Simulation summary

DFT-r2SCAN predicts that Rb3ScSi2O7 (space group P6_3/mmc) has a ΔE_hull of 0.0 meV atom⁻¹, an E_coh per atom of 5.59 eV per atom and a mass density of 4.02 g cm⁻³.